Computed values

ordered Ga0.5Al1.5S3 [Cm]; LDA (remark: doubtful); hole mass (harmonic mean over directions): 0.770 m_e
Ca2Cd2AlAs [P-6], -0.5% biaxial strain in the (0001) plane; PBEsol; strain normal to the (0001) plane: 0.451 %
Rb4Pd3Ni3S8 [C2]; PW91+U; mean electron mass: 0.89 m_e
TiCoPd3Si10 [R3m]; PBE; energy of formation: -0.26 eV/atom
KScSn2O6 [Amm2]; MACE-MPA-0 (machine-learned potential); volume: 13.9 Å³/atom
ordered SnS1.5Se0.5 [Cm], pressurized to 6 GPa; r2SCAN+D3(BJ); volume: 21.0 Å³/atom
Ni2NCl [P3m1]; rSCAN; density of states within about 0.2 eV of the Fermi level: 0.740 states/eV per atom; mean Fermi velocity: 2.655 10⁵ m/s
BaLaBiCl8 [C2], [010] axis strained uniaxially by +1%; PET-OMat-S+D3(BJ) (machine-learned potential); volume: 26.2 Å³/atom
WMoC [P3m1]; WC; density of states within about 0.2 eV of the Fermi level: 0.470 states/eV per atom; mean Fermi velocity: 6.505 10⁵ m/s
InGa4AlSb6 [Cm], +3% isotropic strain within the (001) plane; PET-OMat-S (machine-learned potential); energy relative to the unstrained cell: 13.01 meV/atom; mean in-plane stress, positive in tension: 2.147 GPa
MgZn2O3 [Cmc21], -1% isotropic strain within the (010) plane; PET-OMAD-S+D3(BJ) (machine-learned potential); volume: 11.5 Å³/atom
HfZrO4 [R-3m]; PBEsol; volume: 10.7 Å³/atom
ordered Ge0.25Si0.75 [P21/m], pressurized to 3 GPa; PBE; lattice constant a: 6.363 Å; lattice constant b: 3.852 Å; lattice constant c: 6.668 Å; density: 3.188 g/cm³; mean distance to the nearest neighbour: 2.353 Å; shortest distance from Ge to its first shell of neighbours: 2.374 Å
Zn2AsH [P4/mmm]; PBE; energy of formation: 0.19 eV/atom
TmCd [Pm-3m]; PBE; largest spin moment on one atom: 1.295 μB
luzonite-type Ga0.75Al0.25As, pressurized to 4 GPa; HSE06; calculated band gap: 2.00 eV; vs experiment: Ga0.75Al0.25As (alloy, F-43m): band gap 1.81 eV (film, 300 K, direct, reflectivity)